First-principles data

Task: estimate the DFT-r2SCAN result for Ir2TaAl (space group I4/mmm).
Answer: electronic density of states N(E_F) with SO coupling 0.18 per eV per atom and atomization energy per atom with SOC 6.80 eV atom⁻¹

Q: What does DFT-r2SCAN give for Sn3IrY3 (space group No. 12)?
A: The electronic density of states N(E_F) with SO coupling is 0.62 per eV per atom.

Task: estimate the DFT-r2SCAN result for Ba3NiSn4 (space group Pmmn).
Answer: electronic density of states N(E_F) with SO coupling 0.68 per eV per atom

Task: estimate the DFT-r2SCAN result for Al2ZnAu8 (space group No. 12).
Answer: electronic density of states N(E_F) with SO coupling 0.20 per eV per atom

Q: What does DFT-r2SCAN give for TiMnTlS3 (space group No. 63)?
A: The electronic density of states N(E_F) with SO coupling is 0.28 per eV per atom.

Q: What does DFT-r2SCAN give for PbHgNa2 (space group No. 216)?
A: The electronic density of states N(E_F) with SO coupling is 0.11 per eV per atom.

Task: estimate the DFT-r2SCAN result for CuIrLaSi2 (space group No. 119).
Answer: electronic density of states N(E_F) with SO coupling 0.44 per eV per atom and atomization energy per atom with SOC 5.47 eV atom⁻¹

Q: What does DFT-r2SCAN give for SnAu4Mg2 (space group No. 12)?
A: The electronic density of states N(E_F) with SO coupling is 0.27 per eV per atom.

Q: What does DFT-r2SCAN give for Ir2RhScB2 (space group No. 65)?
A: The electronic density of states N(E_F) with SO coupling is 0.24 per eV per atom and the atomization energy per atom with SOC is 6.43 eV atom⁻¹.

Q: What does r2SCAN+rVV10 give for BiIn3 (space group No. 71)?
A: The electronic density of states N(E_F) with SO coupling is 0.54 per eV per atom.

Q: What does DFT-r2SCAN give for Ga2Pt3Sr3 (space group No. 62)?
A: The electronic density of states N(E_F) with SO coupling is 0.27 per eV per atom.

Task: estimate the r2SCAN+rVV10 result for AuTeSe (space group No. 156).
Answer: electronic density of states N(E_F) with SO coupling 0.41 per eV per atom

Q: What does r2SCAN+rVV10 give for PtBaBr5 (space group No. 15)?
A: The electronic density of states N(E_F) with SO coupling is 0.03 per eV per atom.

Q: What does DFT-r2SCAN give for Mo4WV3 (space group No. 123)?
A: The electronic density of states N(E_F) with SO coupling is 0.53 per eV per atom.

Task: estimate the DFT-r2SCAN result for Ir2Ti2Y (space group No. 139).
Answer: electronic density of states N(E_F) with SO coupling 0.94 per eV per atom and atomization energy per atom with SOC 6.14 eV atom⁻¹

Task: estimate the DFT-r2SCAN result for VNb5Ta2 (space group No. 139).
Answer: electronic density of states N(E_F) with SO coupling 1.25 per eV per atom and atomization energy per atom with SOC 6.41 eV atom⁻¹